formula	symmetry	theory	band gap Eg including spin-orbit coupling (r2SCAN) [eV]
C3H5N5O2	C2/c	r2SCAN with spin–orbit coupling	3.53
HfZr3Se8	R-3m	r2SCAN with spin–orbit coupling	0.41